Calculated properties

1. a-GaZnO (Ga:Zn = 1:5), Zn atom (bonded to 4 O; 3.42 Å from the defect) at an O vacancy with one H 2.3 Å away (charge -1; as H on metal; the missing O was bonded to 2 Ga and 1 Zn; the metals nearest to the vacant site are Ga at 1.6 Å, Ga at 1.8 Å, Zn at 2.5 Å, Zn at 2.9 Å and Zn at 3.3 Å): r2SCAN (remark: not checked against measurements; a learned potential made the glass; metals trap two of the electrons, and in HSE06 such forms are almost never as stable as charge +1; without the cell's charged background, about 0.2 eV higher per unit of positive charge; with the core hole its sign may differ) initial-state Zn 1s binding-energy shift (relative to its element's mean in the defect-free film) 0.08 eV, initial-state Zn 1s binding-energy shift (relative to the same atom without the defect) -0.06 eV